Q: What does r2SCAN give for Ga2AlB3 (C2/m)?
A: The mean atomic volume is 13 Å^3/atom.

Q: What does r2SCAN give for Fe3H (I4/mmm)?
A: The mean atomic volume is 9 Å^3/atom.

Q: What does r2SCAN+U give for Ba₂Mn₂Fe₇GaO₁₆ (#7)?
A: The mean atomic volume is 13 Å^3/atom.

Task: estimate the r2SCAN result for GeS₃ (#19).
Answer: mean atomic volume 25 Å^3/atom

Q: What does r2SCAN+U+rVV10 give for BiCoMn₂O₆ (#14)?
A: The mean atomic volume is 11 Å^3/atom.

Q: What does r2SCAN+U give for LiCr₂O₄ (#227)?
A: The mean atomic volume is 10 Å^3/atom.

Task: estimate the r2SCAN+rVV10 result for AgGaSnO₂ (#1).
Answer: mean atomic volume 14 Å^3/atom

Task: estimate the r2SCAN+rVV10 result for BiInWSe₅ (#143).
Answer: mean atomic volume 26 Å^3/atom

Q: What does r2SCAN give for Nb₈C (#164)?
A: The mean atomic volume is 17 Å^3/atom.

Task: estimate the r2SCAN result for Zn₂GeN₂ (#141).
Answer: mean atomic volume 13 Å^3/atom

Task: estimate the r2SCAN+U result for ZnFe2Mo2O10 (P3m1).
Answer: mean atomic volume 13 Å^3/atom

Task: estimate the r2SCAN+rVV10 result for InAlSe₂S (#9).
Answer: mean atomic volume 25 Å^3/atom

Task: estimate the r2SCAN result for ZrWO₄ (#12).
Answer: mean atomic volume 12 Å^3/atom

Q: What does r2SCAN give for K₇Ti₇SbTe₁₃ (#146)?
A: The mean atomic volume is 30 Å^3/atom.

Task: estimate the r2SCAN result for BC₂N (#160).
Answer: mean atomic volume 6 Å^3/atom

Q: What does r2SCAN give for Ta₂VC₂ (#166)?
A: The mean atomic volume is 12 Å^3/atom.